First-principles data

At the PBEsol ΔSCF on r²SCAN+rVV10 geometries level, a Hf atom (bonded to 3 N and 2 C, and to 2 O of the surface) of intact adsorbed HfCp(NMe2)3 on hydroxylated monoclinic HfO2(001) surface (7.6 bridging OH/nm²) (coverage 0.95 per nm²) (remark: its lab check passed, but had no case like this; partly dissociated, with a bond stretched by over 18%; its calibration, in a metal, may not carry over; at best metastable, as a reacted form is lower; less sure for a transition metal in a compound) shows a Hf 4f7/2 binding energy (referenced to the vacuum level of the adsorbate-free surface, calibrated to one measured line) of 20.36 eV.